First-principles data

| Crystal | Case | Method | Remark | Bader effective charge of the Al being attacked [e] | net atomic charge of the leaving O from Bader analysis [e] | Bader charge on the attacking H atom of the molecule [e] | Transferred-H Bader charge [e] |
|---|---|---|---|---|---|---|---|
| Al3O3N in non-crystalline form | reaction Al-O + H2 → Al-H + H-O of one molecule with one Al-O bond, at one 1.76 Å bond picked as typical, with the attacked Al bonded to 2 O and 2 N, and the leaving O to 3 Al at angles of 93° and 137° to the bond, with the molecule beside it, before it reacts | r2SCAN+rVV10 | a learned potential made the glass | 2.43 | -1.68 | 0.00 | -0.04 |